## SrFe₂HfO₆ [R3], +3% biaxial strain in the (0001) plane
PBE results
volume per atom: 12.5 Å3/atom

## NaAgCl₂ [R3̄m]
PET-OMAD-S (machine-learned potential) results
volume per atom: 21.1 Å3/atom

## PtSi₅C₅Sn [P3m1], +1.6% uniaxial strain along [1-100]
PBEsol results
volume per atom: 12.4 Å3/atom

## TiRuAgAl [F-43m]
PET-OMAD-S (machine-learned potential) results
volume per atom: 14.7 Å3/atom

## ordered Si₀.₅Ge₀.₅ [I4̄m2]
PBE results
volume per atom: 17.3 Å3/atom

## ordered ZnS₀.₅Se₀.₅ [P3m1], -3% biaxial strain in the (0001) plane
PET-OMat-S (machine-learned potential) results
volume per atom: 21.0 Å3/atom

## InAl₂BP₄ [P3m1]
PET-OMAD-S (machine-learned potential) results
volume per atom: 19.3 Å3/atom

## CrSi2-type HfSn₂, +2.4% biaxial strain in the (0001) plane
PBEsol results
volume per atom: 22.7 Å3/atom